{"formula": "In2Ga2Sn3", "sg": "P-1", "xc": "PET-MAD-S 1.6 (machine-learned potential)", "remark": "doubtful: it relaxed to a cell whose proportions differ from the given one's by over 8%", "formation energy [eV/atom]": 0.12}
{"formula": "MoCu3RuNi3", "sg": "Cm", "xc": "DFT-HSE06", "remark": "doubtful: it includes the strain energy of another functional's geometry", "formation energy [eV/atom]": 0.24}
{"formula": "trigonal SrPb2Te3", "sg": "P-3m1, No. 164", "xc": "DFT-PBEsol", "formation energy [eV/atom]": -0.81}
{"formula": "monoclinic Ti4N5", "sg": "C2/m, No. 12", "xc": "DFT-r2SCAN", "formation energy [eV/atom]": -1.75}
{"formula": "trigonal Cd4S3Se", "sg": "P3m1, No. 156", "xc": "WC", "remark": "doubtful: it includes the strain energy of another functional's geometry", "formation energy [eV/atom]": -0.61}
{"formula": "CdSiP2", "sg": "P-4m2", "xc": "DFT-HSE06", "remark": "doubtful: it includes the strain energy of another functional's geometry", "formation energy [eV/atom]": -0.15, "experiment": "CdSiP2 (I-42d): formation enthalpy -0.2819 eV/atom"}
{"formula": "monoclinic Mn3FePd4", "sg": "P2/m, No. 10", "xc": "PET-OMat-S (machine-learned potential)", "formation energy [eV/atom]": -0.16}
{"formula": "cubic MgZrRhIn", "sg": "F-43m, No. 216", "xc": "DFT-r2SCAN", "formation energy [eV/atom]": -0.55}